Simulation summary

Sc$_2$SbTe (space group No. 187) by DFT-PBEsol → bulk modulus B 70 GPa
CdZnSn2Sb4 (space group I-4), at 4.5 GPa by DFT-r2SCAN (remark: without LO-TO splitting) → top zone-centre optical mode 216 cm^-1
GaInZnSe$_4$ (space group No. 82) by r2SCAN+D3(BJ)-ATM → relative permittivity ε$_r$ (electronic contribution, averaged over directions) 6.864, directionally averaged long-wavelength refractive index 2.620
Hg$_2$CdSeTe$_2$ (space group No. 156) by DFT-r2SCAN → average volume per atom 33.4 Å3/atom